DFT results

| Formula | Symmetry | System | Theory | Result |
|---|---|---|---|---|
| encounter complex for gas-phase conversion of Hf(CH3)Cl3 and Al(CH3)3 into Hf(CH3)2Cl2 and Al(CH3)2Cl by ligand exchange | - | spin singlet | ωB97X-D3(BJ) | Al-Cl distance (bond that the reaction forms) 4.21 Å; Al-Cl Mayer bond order (bond that the reaction forms) 0.00 |
| Ru | P63/mmc | Al-Cl complex (substitutional Al and off-center substitutional Cl on two Ru sites), supercell size: 96 sites | r2SCAN | Al-Cl distance (in the most stable configuration found) 3.08 Å |
| the reactant complex of the gas-phase protolysis Al(OH)2Cl + H2O → Al(OH)3 + HCl | - | singlet | ωB97X-D3(BJ) | Al-Cl distance (bond that the reaction breaks) 2.14 Å; Al-Cl Mayer bond order (bond that the reaction breaks) 1.08; H-O distance (bond that the reaction breaks) 0.97 Å; H-O Mayer bond order (bond that the reaction breaks) 0.94; Al-O distance (bond that the reaction forms) 1.96 Å; Al-O Mayer bond order (bond that the reaction forms) 0.54 |